Computed values

Compound	Symmetry	System	Theory	Strain energy per atom [meV atom⁻¹]	Average in-plane stress (tensile positive) [GPa]
Au2Ga2Te3Se	C2	-3.6% biaxial strain in the (001) plane, other dimensions held	SevenNet-l3i5 (machine-learned potential)	26.12	-4.127